BeMgO₂ (Cm, monoclinic) | DFT (r2SCAN) | density 2.951 g/cm^3 | ⟨d_NN⟩ 1.731 Å | unit-cell edge length a 10.70 Å | b-axis length 2.987 Å | c lattice constant 5.264 Å | β angle of the conventional unit cell 119.1 degrees
F₆GaIn (R3̄, rhombohedral) | DFT-PBEsol | density 4.671 g/cm^3 | ⟨d_NN⟩ 1.921 Å | unit-cell edge length a 5.166 Å | c lattice constant 13.78 Å | mean Ga–neighbor distance (6 nearest neighbors) 1.899 Å | mean In–neighbor distance (6 nearest neighbors) 2.075 Å
AuCu₂SbSe₄ (I4̄2m, tetragonal) | DFT (r2SCAN) | density 6.597 g/cm^3 | ⟨d_NN⟩ 2.453 Å | unit-cell edge length a 5.805 Å | mean Cu–neighbor distance (4 nearest neighbors) 2.405 Å | mean Au–neighbor distance (4 nearest neighbors) 2.593 Å
N₂Sr₂Zn (C2/m, monoclinic) | DFT (r2SCAN) | density 4.672 g/cm^3 | ⟨d_NN⟩ 2.153 Å | unit-cell edge length a 11.71 Å | b-axis length 5.273 Å | c lattice constant 7.645 Å | β angle of the conventional unit cell 126.0 degrees
CdMgS₇Zn₅ (Cm, monoclinic) | hybrid DFT (HSE06) | density 3.877 g/cm^3 | ⟨d_NN⟩ 2.368 Å | unit-cell edge length a 28.02 Å | b-axis length 3.897 Å | c lattice constant 5.505 Å | β angle of the conventional unit cell 101.3 degrees
A15 GeNb₃ (Pm3̄n, cubic), +1.5% uniaxial strain along [001] | DFT (r2SCAN) | density 8.533 g/cm^3 | ⟨d_NN⟩ 2.615 Å | minimum distance from Nb to its nearest neighbors 2.487 Å | longest Nb bond length in the first coordination shell 3.206 Å | average Poisson strain -0.609 % [observed: unstrained GeNb3 (β-W type, Pm-3n): density 8.47 g/cm³ (X-ray density)]
Mo2SiP (P4mm) | DFT (r2SCAN) | density 7.548 g/cm^3 | ⟨d_NN⟩ 2.504 Å | unit-cell edge length a 3.161 Å | c lattice constant 5.526 Å | mean distance d_avg of the 14 nearest atoms from the Mo site 2.836 Å
In2GaN2As (P3m1) | DFT (r2SCAN) | density 6.279 g/cm^3 | ⟨d_NN⟩ 2.206 Å | unit-cell edge length a 3.610 Å | c lattice constant 9.428 Å | mean distance d_avg of the 4 nearest atoms from the N site 2.168 Å
Br₄H₂IIn (P1, triclinic) | r2SCAN+D3(BJ) | density 3.831 g/cm^3 | ⟨d_NN⟩ 1.965 Å | unit-cell edge length a 5.479 Å | b-axis length 7.086 Å | c lattice constant 7.241 Å | average distance between each I atom and its closest neighbour 1.628 Å
LiNa₇O₄ (P4̄3m, cubic) | DFT-PBEsol | density 2.381 g/cm^3 | ⟨d_NN⟩ 2.333 Å | unit-cell edge length a 5.448 Å | mean Li–neighbor distance (4 nearest neighbors) 2.281 Å | mean Na–neighbor distance (4 nearest neighbors) 2.371 Å
BaCaS₃SeSr₂ (Pm, monoclinic) | DFT (r2SCAN) | density 3.805 g/cm^3 | ⟨d_NN⟩ 3.013 Å | unit-cell edge length a 7.488 Å | b-axis length 4.340 Å | c lattice constant 7.502 Å | β angle of the conventional unit cell 109.1 degrees
Ca₅N₈Ru₂Sr₃ (P1, triclinic) | DFT (r2SCAN) | density 4.428 g/cm^3 | ⟨d_NN⟩ 2.159 Å | unit-cell edge length a 6.143 Å | b-axis length 6.158 Å | c lattice constant 8.772 Å | mean Ca–neighbor distance (4 nearest neighbors) 2.479 Å
Ag₂NiPd₂ (P2/m, monoclinic) | DFT-PBEsol | density 11.09 g/cm^3 | ⟨d_NN⟩ 2.652 Å | unit-cell edge length a 4.792 Å | b-axis length 2.746 Å | c lattice constant 11.22 Å | β angle of the conventional unit cell 98.57 degrees
Au₃BMg (Pm3̄m, cubic) | DFT (r2SCAN) | density 12.42 g/cm^3 | ⟨d_NN⟩ 2.369 Å | unit-cell edge length a 4.375 Å | mean distance d_avg of the 2 nearest atoms from the Au site 2.187 Å
MgSSe₃Zn₃ (Cm, monoclinic) | hybrid DFT (HSE06) | density 4.403 g/cm^3 | ⟨d_NN⟩ 2.426 Å | unit-cell edge length a 13.36 Å | b-axis length 4.018 Å | c lattice constant 6.986 Å | β angle of the conventional unit cell 100.1 degrees
Si₂TaTi (Immm, orthorhombic) | DFT-PBEsol | density 7.984 g/cm^3 | ⟨d_NN⟩ 2.561 Å | unit-cell edge length a 3.534 Å | b-axis length 4.481 Å | c lattice constant 7.486 Å | mean distance d_avg of the 12 nearest atoms from the Ta site 2.783 Å